Formula; Space group; Case; Theory; Result
orthorhombic magnesium silicon nitride(100) surface; -; 13.2 Å film; DFT-PBEsol; "mean nearest-neighbour (NN) spacing 1.791 Å; slab thickness d between the centres of the outermost atoms 11.62 Å; separation of the closest pair of atoms 1.645 Å"
zirconium tin sulfide ZrSnS4; No. 10; sheet, 3 layers; PBE+D3(BJ); "mean nearest-neighbour (NN) spacing 2.554 Å; height difference Δz between the highest and lowest atoms 14.53 Å; average layer-to-layer distance 5.787 Å"
HfZrSnSeS5; -; sheet; DFT-PBEsol; "mean nearest-neighbour (NN) spacing 2.533 Å; height difference Δz between the highest and lowest atoms 3.117 Å; lattice constant a 3.635 Å; lattice parameter b 19.07 Å; average distance between Se and its 3 nearest neighbours 2.675 Å; average distance between S and its 3 nearest neighbours 2.558 Å"
ordered Sb2Se1.5Te1.5; No. 8; sheet, 1 layer; r²SCAN+D3(BJ); "mean nearest-neighbour (NN) spacing 2.905 Å; height difference Δz between the highest and lowest atoms 7.149 Å; lattice constant a 4.140 Å; lattice parameter b 7.169 Å"
NbSiC2(11-20) surface; No. 160; 8.0 Å film; DFT-PBE; "mean nearest-neighbour (NN) spacing 1.913 Å; slab thickness d between the centres of the outermost atoms 6.526 Å; separation of the closest pair of atoms 1.821 Å"
GaNbO4; Cmmm; (010) surface, 6.7 Å film; DFT-PBEsol; "mean nearest-neighbour (NN) spacing 1.923 Å; slab thickness d between the centres of the outermost atoms 6.075 Å; separation of the closest pair of atoms 1.888 Å"
Cu2Sb-type manganese aluminum germanide(100) surface; No. 129; 5.8 Å film; DFT-PBEsol; "mean nearest-neighbour (NN) spacing 2.487 Å; slab thickness d between the centres of the outermost atoms 4.158 Å; separation of the closest pair of atoms 2.436 Å"
Hg3ZnSe2Te2(010) surface; No. 8; 4.4 Å film; DFT-PBEsol; "mean nearest-neighbour (NN) spacing 2.537 Å; slab thickness d between the centres of the outermost atoms 2.857 Å; separation of the closest pair of atoms 2.357 Å"